{"compound": "PdIr₂Cr(112̄0)", "space_group": "#166", "system": "8.0 Å thick film", "method": "DFT (r2SCAN)", "average DOS within approximately ±0.2 eV of the Fermi level [states/eV per atom]": 0.889}
{"compound": "Al₂Pt₃(0001)", "space_group": "#194", "system": "6.5 Å thick film", "method": "DFT (r2SCAN)", "remark": "doubtful", "average DOS within approximately ±0.2 eV of the Fermi level [states/eV per atom]": 0.330}
{"compound": "Bi₄CuAu₅", "space_group": "#79", "method": "DFT (r2SCAN)", "average DOS within approximately ±0.2 eV of the Fermi level [states/eV per atom]": 0.438, "shear modulus (VRH average) [GPa]": 19.73, "aggregate Young's modulus Y (VRH) [GPa]": 54.45, "elastic tensor component C11 [GPa]": 105.8, "elastic tensor component C12 [GPa]": 62.44, "elastic tensor component C13 [GPa]": 57.63}
{"compound": "SnMgBaAs₂", "space_group": "#36", "method": "DFT (r2SCAN)", "average DOS within approximately ±0.2 eV of the Fermi level [states/eV per atom]": 0.078}
{"compound": "Al₂Cu₂Ca(100)", "space_group": "#129", "system": "4.1 Å thick film", "method": "MS-PBEl", "remark": "doubtful", "average DOS within approximately ±0.2 eV of the Fermi level [states/eV per atom]": 0.556}
{"compound": "Ga₂Rh₂Ge(101̄0)", "space_group": "#164", "system": "14.3 Å thick film", "method": "DFT (r2SCAN)", "average DOS within approximately ±0.2 eV of the Fermi level [states/eV per atom]": 0.497}
{"compound": "AlCoRh₂", "system": "film with its surfaces parallel to the (112̄0) planes, ~8 Å thick, outermost Al replaced by Ga", "method": "DFT (PBEsol)", "average DOS within approximately ±0.2 eV of the Fermi level [states/eV per atom]": 1.236, "spin polarisation in the vicinity of the Fermi level [%]": -14.20, "highest spin magnetic moment among all atomic sites [μ_B]": 1.506}
{"compound": "Ni₂PdFeMn₂(110)", "space_group": "#99", "system": "5.8 Å thick film", "method": "DFT (PBEsol)", "average DOS within approximately ±0.2 eV of the Fermi level [states/eV per atom]": 0.835, "spin polarisation in the vicinity of the Fermi level [%]": -32.50, "highest spin magnetic moment among all atomic sites [μ_B]": 3.930}
{"compound": "Ta3Pt4", "space_group": "I4/mmm", "system": "(110) surface, 7.1 Å film", "method": "optPBE-vdW", "average DOS within approximately ±0.2 eV of the Fermi level [states/eV per atom]": 0.625}
{"compound": "GaNiTa(112̄0)", "space_group": "#187", "system": "6.2 Å thick film", "method": "optPBE-vdW", "average DOS within approximately ±0.2 eV of the Fermi level [states/eV per atom]": 0.985}
{"compound": "FePt", "space_group": "C2/m", "method": "vdW-DF2", "average DOS within approximately ±0.2 eV of the Fermi level [states/eV per atom]": 0.723, "mean Fermi speed [10⁵ m/s]": 3.684, "spin polarisation in the vicinity of the Fermi level [%]": -53.01, "highest spin magnetic moment among all atomic sites [μ_B]": 2.841, "experiment": "FePt (CuAuI type, P4/mmm): ordered moment 2.8 μB (for Fe, 300 K, atomically ordered)"}
{"compound": "TiHf₂Te₆", "space_group": "#148", "system": "2D sheet, 2 ML", "method": "DFT (PBEsol)", "remark": "doubtful: the k-mesh, or the interpolation on it, may be too coarse", "average DOS within approximately ±0.2 eV of the Fermi level [states/eV per atom]": 0.387}
{"compound": "ZrCoC", "space_group": "P-62m", "system": "(10-10) surface, 5.1 Å film", "method": "r2SCAN+rVV10", "average DOS within approximately ±0.2 eV of the Fermi level [states/eV per atom]": 0.471, "highest spin magnetic moment among all atomic sites [μ_B]": 1.655}
{"compound": "vanadium", "system": "film with its surfaces parallel to the (0001) planes, ~11 Å thick, outermost V replaced by Nb", "method": "BEEF-vdW", "average DOS within approximately ±0.2 eV of the Fermi level [states/eV per atom]": 1.600}
{"compound": "InAuMg", "system": "film with its surfaces parallel to the (110) planes, ~9 Å thick, outermost Au replaced by Ag", "method": "hybrid DFT (HSE06)", "average DOS within approximately ±0.2 eV of the Fermi level [states/eV per atom]": 0.345}
{"compound": "TaSi₂C₃(100)", "space_group": "#119", "system": "7.9 Å thick film", "method": "DFT (r2SCAN)", "average DOS within approximately ±0.2 eV of the Fermi level [states/eV per atom]": 0.423}
{"compound": "Y2Co2Zn", "space_group": "Immm", "system": "(100) surface, 4.0 Å film", "method": "DFT (r2SCAN)", "average DOS within approximately ±0.2 eV of the Fermi level [states/eV per atom]": 0.840}
{"compound": "Ni₇Ti₅(101̄0)", "space_group": "#164", "system": "12.4 Å thick film", "method": "DFT (PBEsol)", "average DOS within approximately ±0.2 eV of the Fermi level [states/eV per atom]": 1.311}
{"compound": "Rb2TcCl2Br4", "space_group": "I4/mmm", "method": "TASK", "average DOS within approximately ±0.2 eV of the Fermi level [states/eV per atom]": 1.481}
{"compound": "MnAu8Cu2", "space_group": "C2/m", "system": "(001) surface, 12.1 Å film", "method": "BEEF-vdW", "average DOS within approximately ±0.2 eV of the Fermi level [states/eV per atom]": 0.336, "spin polarisation in the vicinity of the Fermi level [%]": -10.40, "highest spin magnetic moment among all atomic sites [μ_B]": 4.019}
{"compound": "SrIr2In2", "space_group": "I4/mmm", "method": "DFT (PBEsol)", "average DOS within approximately ±0.2 eV of the Fermi level [states/eV per atom]": 0.461, "shear modulus (VRH average) [GPa]": 31.87, "aggregate Young's modulus Y (VRH) [GPa]": 87.11, "elastic tensor component C11 [GPa]": 150.4, "elastic tensor component C12 [GPa]": 64.85, "elastic tensor component C13 [GPa]": 98.20}
{"compound": "Sn₂TaHf₂Se₁₀", "space_group": "#12", "system": "2D sheet, 2 ML", "method": "mBEEF", "remark": "doubtful: the cells may differ in a second way, such as a distortion that only some of them made, so their differences needn't come from the stated change", "average DOS within approximately ±0.2 eV of the Fermi level [states/eV per atom]": 0.118}
{"compound": "Ta2NbP", "space_group": "Cmcm", "system": "(010) surface, 4.8 Å film", "method": "r2SCAN+SOC", "average DOS within approximately ±0.2 eV of the Fermi level [states/eV per atom]": 1.025}
{"compound": "Ni₅Pd₂Co₂", "system": "film with its surfaces parallel to the (100) planes, thickness ≈ 10 Å, indices referred to the ordered cell, Pt substituted for the outermost Co", "method": "WC", "average DOS within approximately ±0.2 eV of the Fermi level [states/eV per atom]": 1.419, "spin polarisation in the vicinity of the Fermi level [%]": -74.40, "highest spin magnetic moment among all atomic sites [μ_B]": 1.785}
{"compound": "AlRhRuNb", "system": "film with its surfaces parallel to the (110) planes, around 8 Å in thickness", "method": "DFT (r2SCAN)", "average DOS within approximately ±0.2 eV of the Fermi level [states/eV per atom]": 0.557}
{"compound": "Mo₂WNb₃", "space_group": "#65", "method": "HSEsol", "average DOS within approximately ±0.2 eV of the Fermi level [states/eV per atom]": 0.549}
{"compound": "GaNi₂Ca₂C(100)", "space_group": "#71", "system": "8.0 Å thick film", "method": "DFT (r2SCAN)", "average DOS within approximately ±0.2 eV of the Fermi level [states/eV per atom]": 0.686}
{"compound": "gallium", "space_group": "#63", "method": "WC", "average DOS within approximately ±0.2 eV of the Fermi level [states/eV per atom]": 0.356, "mean Fermi speed [10⁵ m/s]": 13.42}
{"compound": "CuScY", "system": "film with its surfaces parallel to the (110) planes, thickness ≈ 12 Å, indices referred to the ordered cell, Pd substituted for the outermost Cu", "method": "BLYP", "average DOS within approximately ±0.2 eV of the Fermi level [states/eV per atom]": 1.273, "highest spin magnetic moment among all atomic sites [μ_B]": 0.001}
{"compound": "CrMoNb₆(100)", "space_group": "#139", "system": "11.3 Å thick film", "method": "DFT-LDA", "average DOS within approximately ±0.2 eV of the Fermi level [states/eV per atom]": 1.108}
{"compound": "Nb₂Ta₄C₅(110)", "space_group": "#12", "system": "13.5 Å thick film", "method": "hybrid DFT (HSE06)", "average DOS within approximately ±0.2 eV of the Fermi level [states/eV per atom]": 0.323}
{"compound": "ordered Sb₂Se₁.₅Te₁.₅(010)", "space_group": "#71", "system": "12.1 Å thick film", "method": "HISS", "average DOS within approximately ±0.2 eV of the Fermi level [states/eV per atom]": 0.361}